First-principles data

Compound  Case  Functional  Remark  Oxygen K-edge photoabsorption onset (defined by σ reaching 0.25 Mb) [eV]  Centroid energy of the O K-edge absorption spectrum between 528 and 548 eV [eV]  O K-edge XAS peak position (1st of 2 peaks) [eV]  hν at the 2nd of 2 O K-edge absorption maxima [eV]
InGaZnO4 in the amorphous phase  O atom (neighbours Ga at 1.89 Å (which has 4 O), Ga at 2.05 Å (5 O), In at 2.32 Å (5 O), In at 2.35 Å (5 O); 2.8 Å from the defect) at an O vacancy (charge 0; the missing O was bonded to 3 In and 1 Zn; nearest metals Zn at 1.6 Å, In at 1.6 Å, In at 2.3 Å, In at 2.5 Å and Ga at 3.6 Å), 1 eV broadening applied, energy calibrant: measured ZnO peak  r2SCAN with a full core hole  such values missed their lab check; a learned potential made the glass  531.72  538.45  535.1  537.8